Computed values

| Formula | System | Theory | Bader charge of the Sc atom [e] | Total Bader charge of the ligands [e] | Outward displacement of the Sc atom [Å] | Length of the Sc atom's shortest bond to the surface [Å] | Number of the Sc atom's remaining bonds to the surface |
|---|---|---|---|---|---|---|---|
| hexacoordinate site on the (100) face of ScF3 | top Sc atom (originally bonded to 6 F) carrying 2 Cl (the surface has 2 F fewer), 1.62 nm² surface cell | r2SCAN+rVV10 | 2.21 | -1.43 | -0.28 | 2.02 | 4 |